r²SCAN-D4//PBE0-D3(BJ) gives the gas-phase reaction SiCl3(NEtMe) → SiCl3 + NEtMe (remark: not checked against measurements) a BDE_298 of 366.1 kJ/mol. ωB97M(2)//PBE0-D3(BJ) predicts that the gas-phase reaction HfCl3(NHMe) → HfCl3 + NHMe (remark: not checked against measurements) has a BDE_298 of 426.1 kJ/mol. CCSD(T)//PBE0-D3(BJ) predicts that the gas-phase reaction GaCl2(NHtBu) → GaCl2 + NHtBu (remark: not checked against measurements) has a BDE_298 of 349.3 kJ/mol. ωB97M(2)//PBE0-D3(BJ) predicts that the gas-phase reaction TaCl2(NH2)3 → TaCl(NH2)3 + Cl has a BDE_298 of 417.6 kJ/mol.